First-principles data

* AgGaTe2 [I-42d]: an optimally tuned hybrid (PBE-based) tuned short-range Hartree–Fock exchange fraction 30.4 %, second central moment of the Wannier function used in the tuning procedure 3.18 Å²
* orthorhombic La4BiSe3 [#47]: Eliashberg theory (on r2SCAN's linear response, with PBEsol's spin-orbit correction) electronic heat capacity coefficient calculated with r2SCAN, after any correction for spin-orbit interaction 14.91 mJ/(mol K²), anisotropic Eliashberg Tc (r2SCAN, with any spin-orbit correction) 0.4 K, EPC constant λ 0.42, Tc from the isotropic Eliashberg equations using r2SCAN with any SOC correction applied 0.3 K, clean-limit London penetration depth (r2SCAN, with any spin-orbit correction) 60 nm, intrinsic coherence length ξ0 (r²SCAN, SOC-corrected where applicable) 1896 nm
* hexagonal CaB2C6 [#191], temperature: 300: r2SCAN+rVV10 four-phonon contribution to the total scattering rate of heat-carrying phonons at 300 K (BTE, r2SCAN) 5.9 %, phonon mean free path at 50% cumulative lattice thermal conductivity at 300 K (BTE, r2SCAN) 48.5 nm, isotope effect P = κ_pure/κ_nat − 1 on the lattice thermal conductivity at 300 K in vdW-corrected r2SCAN 10.65 %
* Sc4HfN5 [R-3m]: DFT-r2SCAN bulk modulus B 224 GPa
* triclinic In3AsS6 [#2]: DD-r2SCANH with spin-orbit coupling bandgap difference (lowest direct − fundamental, DD-r2SCANH) 0.38 eV
* low clinoenstatite MgSiO3: DFT-r2SCAN calculated bandgap energy 5.7 eV; vs expt.: MgSiO3 (enstatite, Pbca): band gap = 8.8 eV (300 K, normal-incidence specular reflectance)
* tetragonal CaAu2S2 [#141]: r2SCAN+rVV10 enthalpy of formation -0.9 eV per atom
* Ba2Mg3F10 [C2/m]: DFT-r2SCAN lattice thermal conductivity along the most conductive direction at 300 K (BTE, r2SCAN) 1.85 W/m-K
* BaCd4Ge2 [Cmmm], (041) surface: DFT-r2SCAN surface energy per unit area 0.5 J m-2
* monoclinic Sc4Se3S2 [#12]: DFT-r2SCAN transparency bandwidth above the lowest plasmon energy 0.00 eV, energy width of the hyperbolic regime 0.00 eV, CIE 1976 a,b chroma 20, L* 43.9, a* (redness/greenness) 0.00, b* component in CIE L*a*b* color space -20
* CuHg2Te3 [Imm2]: r2SCAN+rVV10 shear elastic modulus 12 GPa, elastic modulus (E) 34 GPa
* V3Al2O [P4132]: DFT-PBEsol volume per atom 12 Å³/atom